Simulation summary

Ni3Sn2 (#62) / r²SCAN / theoretical energy gap 0.0 eV
NaLi4CuN2 (#191) / HSE / theoretical energy gap 0.7 eV
CuMn2PN4 (#121) / r²SCAN / theoretical energy gap 0.0 eV
β-BaB2O4 / DD-r2SCANH with spin-orbit coupling / theoretical energy gap 8.7 eV; vs experiment: band gap = 6.2 eV (β)
Cs2NiAs2 (Pmma) / HSE / theoretical energy gap 1.6 eV
MgWO2(O2)2 (#5) / r²SCAN / theoretical energy gap 3.8 eV
SrSiTeO6 (#149) / HSE / theoretical energy gap 5.6 eV
CsZnSb (P4/nmm) / GGA-PBE / theoretical energy gap 0.0 eV